HfO₂(-111) (monoclinic, chlorinated surface, 9.2 Cl/nm²), ligand transfer Cl* + Si(CH3)3(NMe2) → NMe2* + SiCl(CH3)3, which hands NMe2 to a top Hf atom (originally bonded to 4 O and 3 Cl), 1.31 nm² cell by rev-vdW-DF2//r2SCAN+rVV10 (remark: not checked against measurements; includes the strain of a crowded layer) -> reactant adsorption energy before reaction (negative means binding) -0.45 eV, reaction energy from the separated reactants to the separated products, in the surface's lowest form found 0.69 eV
reaction [MoO(OH)₃(H₂O)] + C₃H₄O₄ ⇌ [MoO(C₃H₂O₄)(OH)(H₂O)₂] + H₂O in aqueous solution, ligand, in any protonation state: malonate by PBE0-D3(BJ)/SMD//B3LYP-D4 with 12 explicit outer waters (remark: not checked against measurements, and ωB97M-V/SMD's mean absolute error on binding constants is 2.5 log units) -> log K value for the reaction at 25 °C 4.9
EtSH adsorbed on GaAs(100)-(2×2), ending in As-S pairs, coverage 0.78 per nm², intact by r2SCAN+rVV10 -> deformation energy of the surface 0.12 eV, deformation energy of the adsorbate 0.01 eV, interaction energy (E_int) of the distorted fragments, adsorbate and surface -0.75 eV, dispersion component of the adsorption energy from the nonlocal correlation functional -0.30 eV
gaseous ScCpBr, name: bromo(cyclopentadienyl)scandium by ωB97M-V//ωB97X-D3(BJ) (remark: not checked against measurements) -> AIE 6.15 eV
reaction Ni(iPr-dad)2* → Ni(CH3CH(CH3)NCHCHNC(CH3)CH3)(iPr-dad)* + H* on Ni/Si-terminated NiSi(111) precovered with 3.9 I per nm², 1.54 nm² cell, iPr-dad: 1,4-diisopropyl-1,4-diazabutadiene by optB88-vdW//rev-vdW-DF2 (remark: the same calculation in rev-vdW-DF2 missed its lab check on clean surfaces' barriers) -> transition-state energy relative to the adsorbed reactant 0.64 eV
α-cristobalite SiO2(101) with 4.9 single silanols per nm², band of the O-H stretch of OH bonded to Si (one mode per cell) at the reacting site before the step O-SiMe3* + Al2Me6 → O-Al2Me5* + SiMe4 (earlier: SiMe3(NMe2) binds at O-H and loses NMe2 as HNMe2), 1.6 nm² cell by rev-vdW-DF2 (remark: such values missed their lab check in r2SCAN+rVV10) -> harmonic vibrational frequency 3641 cm⁻¹
wurtzite AlN in which Mg replaces 18.8% of the cations and 6.25% of the N sites are left vacant for charge compensation, stress-free, one quasi-random Al39Mg9N45 cell, lowest unconstrained path found for polarization reversal in 48 formula units by r2SCAN+rVV10 -> volume per cation at the transition state 22.16 Å^3, lattice parameter ratio c/a of the transition-state structure 1.581, calculated energy gap (at the transition state) 1.32 eV
amorphous In-Ga mixed oxide with a molar In-to-Ga ratio of 2:1, O atom (neighbours Ga at 1.79 Å (which has 4 O), In at 2.10 Å (6 O), In at 2.13 Å (6 O)), defect-free, quenched sample 3, 1 eV broadening, energy scale calibrated to ZnO's measured peak by LAK with a full core hole on r2SCAN geometries (remark: not checked against measurements; a learned potential made the glass) -> oxygen K-edge photoabsorption cross section at peak 1 of 3 0.87 Mb, absolute height of the 2nd of 3 peaks in the oxygen K-edge absorption spectrum 0.98 Mb, peak absorption cross section σ_peak at the oxygen K edge (3rd peak out of 3) 0.36 Mb
clean (2×2) adatom-reconstructed Si(111) surface, with rest atoms, after uptake of 2.6 I atoms/nm², removal of one surface atom as SiI2(g), 1.53 nm² cell by r2SCAN+rVV10 (remark: not checked against measurements; a rebuilt layer, which a real surface needn't reach; an upper bound) -> minimum removal energy over the sites sampled, any ligands coming from the surface 4.63 eV
bilayer of GaSe-type GaInS2 (S-Ga-In-S from the bottom) on GaSe in AbbA BaaB stacking, sites lettered from the bottom, anions in capitals, strained to a common lattice by optB86b-vdW (remark: not checked against measurements) -> electrostatic potential offset between vacuum plateaus (top minus bottom) -364.1 mV, frequency of the shearing vibration between rigid layers 13.5 cm⁻¹, LB mode frequency (rigid-layer approximation) 27.1 cm⁻¹
H at an interstitial site in amorphous In-Ga-Zn oxide (In:Ga:Zn = 5:1:3 at. ratio), 168-atom sample no. 4, Fermi level at the conduction band minimum, against ½H2 by HSE06 (relaxed in HSE06) (remark: a learned potential made the glass; the activation energy is too high, to judge by measurements) -> formation energy of the most stable site plus percolation barrier for migration, charge +1 -0.13 eV
amorphous In-Ga mixed oxide with a molar In-to-Ga ratio of 1:1, O atom (bonded to 3 In and 1 Ga; 3.33 Å from the defect) at an O vacancy with one H 3.2 Å away (charge -1; as H on metal; the missing O was bonded to 3 In and 1 Ga; the metals nearest to the vacant site are Ga at 1.7 Å, In at 1.8 Å, In at 2.5 Å, Ga at 3.6 Å and Ga at 3.7 Å) by LAK on r2SCAN geometries (remark: such values missed their lab check; a learned potential made the glass; metals trap two of the electrons, and in HSE06 such forms are almost never as stable as charge +1) -> ¹⁷O NMR quadrupolar coupling parameter C_Q -1.30 MHz